Computed values

TlSeS [P21/c, monoclinic] / PET-MAD-S 1.6 (machine-learned potential) / shear modulus (Hill average): 8.84 GPa / Young's modulus (Hill average): 23.79 GPa / Poisson's ratio (Hill average): 0.346 / longitudinal speed of sound in a polycrystal: 2.511 km/s / transverse speed of sound in a polycrystal: 1.218 km/s / elastic Debye temperature: 132.2 K
LiSr2CuO4 [P4/mmm, tetragonal] / DFT-HSE06 / theoretical smallest direct gap: 2.424 eV
RbVS2 [R-3m, rhombohedral] / WC (remark: doubtful: it includes the strain energy of another functional's geometry) / energy of formation: -1.03 eV/atom
SeO2 [P21] / r²SCAN+D3(BJ) (remark: doubtful) / theoretical smallest direct gap: 3.552 eV